When a Ta3W3Mo2(100) slab (space group #71) (film 8.0 angstroms in thickness) is calculated with r²SCAN, the calculated band gap is 0.0 eV. When an Ag3CuAl3(110) slab (space group #107) (film 6.3 angstroms in thickness) is calculated with PBEsol, the calculated band gap is 0.0 eV. We ran HSE06 on TiV5Pd3 (space group #42) and found that its calculated band gap is 0.0 eV. When the (11-20) surface of CoCu (space group R-3m) (6.2 Å film) is calculated with r2SCAN+rVV10, the calculated band gap is 0.0 eV. When bulk UIr3 (AuCu3 type, Pm-3m) is measured, the band gap is 0 eV (a metal, no gap). We ran HSEsol on a UIr3(111) slab (space group #221) (film 4.6 angstroms in thickness) and found that its calculated band gap is 0.0 eV. We ran HSE06 on a BaPd2InAl(100) slab (space group #129) (film 4.6 angstroms in thickness) and found that its calculated band gap is 0.0 eV. When a CsCaSbBr6(11-20) slab (space group #149) (film 11.0 angstroms in thickness) is calculated with HISS, the calculated band gap is 3.9 eV. We ran HSEsol on an In2GaAlSe6(010) slab (space group #15) (film 8.2 angstroms in thickness) and found that its calculated band gap is 1.3 eV. We ran HSE06 on the (110) surface of Ag2SiAs2 (space group I-42d) (9.6 Å film) and found that its calculated band gap is 1.6 eV. We ran r²SCAN on KInS2 (space group #33) and found that its calculated band gap is 2.6 eV. We ran MS0 on a Ba2SrMg(110) slab (space group #123) (film 15.3 angstroms in thickness) and found that its calculated band gap is 0.0 eV. We ran HSE06 on Zr2Te3Se (space group Cm) and found that its calculated band gap is 0.0 eV.